First-principles data

With r²SCAN+rVV10, we obtain for the band of the symmetric Si-Cl stretch of Cl bonded to Si (mixed with the skeletal bend at Si bonded to two Cl, O and Si; Si-Si stretch of Si bonded to three Cl and Si; the lower in wavenumber of 2 such; one mode per cell) at the reacting site after the step O-H* + Si2Cl6 → O-Si(SiCl3)Cl2* + HCl (SiCl3 = trichlorosilyl) on amorphous SiO2 surface with 4.1 OH groups per nm² (supercell cross-section 1.5 nm²) (remark: one small patch, and a learned potential made the glass; the product may have lower forms; less sure, as it couples to atoms that were held) a share of the named motion in the band of 46 %.
With r²SCAN+rVV10, we obtain for the band of the antisymmetric Hf-O stretch of OH bonded to two Hf (mixed with the symmetric Hf-O stretch of OH bonded to two Hf; 2 modes per cell) at the reacting site before the step O-H* + HfCl4 → O-HfCl3* + HCl on hydroxylated m-HfO2(001) with 7.6 bridging OH/nm² (supercell cross-section 1.1 nm²) (remark: less sure, as it couples to atoms that were held) a share of the named motion in the band of 48 %.
Calculations on the band of the antisymmetric deformation of CH3 bonded to Si (mixed with the antisymmetric deformation of CH3 bonded to N; umbrella of CH3 bonded to N; 7 modes per cell) at the reacting site after the step SiMe3(NMe2) → SiMe3* + NMe2* on Mo(110)-(2×1)-O with O in threefold hollows at half-monolayer coverage (supercell cross-section 1.1 nm²) with r²SCAN+rVV10 (remark: the product may have lower forms) yield a share of the named motion in the band of 79 %.
Calculations on the band of the Si-O stretch of OH bonded to Si (2 modes per cell) at the reacting site before the step O-H* + Hf(NEtMe)4 → O-Hf(NEtMe)3* + HNEtMe on Si(100)-(2×1), with one OH and one H on each dimer, and every OH on the same side of the row (1.2 nm² cell) with r²SCAN+rVV10 yield a share of the named motion in the band of 80 %.
Calculations on the band of the rock of CH3 bonded to N (the lower in wavenumber of 2 such; 2 modes per cell) at the reacting site before the step N-Hf(NH2)(NEtMe)2* + NH3 → N-Hf(NH2)2(NEtMe)* + HNEtMe (earlier: Hf(NEtMe)4 binds at N-H and loses NEtMe as HNEtMe, then NH3 replaces the grafted group's NEtMe with NH2, releasing HNEtMe) on β-Si3N4(0001) surface terminated with 6.0 NH2 and 6.0 NH per nm² (supercell cross-section 1.5 nm²) with r²SCAN+rVV10 yield a share of the named motion in the band of 74 %.
With r²SCAN+rVV10, we obtain for the band of the Hf-N stretch of NH bonded to Al and Hf (one mode per cell) at the reacting site after the step N-H* + N-Hf(NH2)3* → (N)2Hf(NH2)2* + NH3 (earlier: HfCl4 binds at N-H and loses Cl as HCl, then NH3 replaces the grafted group's Cl with NH2, releasing HCl (three times)) on NH2/H-terminated AlN(10-10) (one NH2 on each surface Al, one H on each surface N) (supercell cross-section 0.9 nm²) (remark: the product may have lower forms; less sure, as it couples to atoms that were held) a share of the named motion in the band of 46 %.
With r²SCAN+rVV10, we obtain for the band of the rock of CH2 bonded to C and N (mixed with the rock of CH3 bonded to C; one mode per cell) at the reacting site after the step Ge-H* + Hf(NEtMe)4 → Ge-NEtMe* + HfH(NEtMe)3 on H–Ge(100)(2×1) with one Ge–H bond per dimer atom (supercell cross-section 1.3 nm²) (remark: the product may have lower forms) a share of the named motion in the band of 46 %.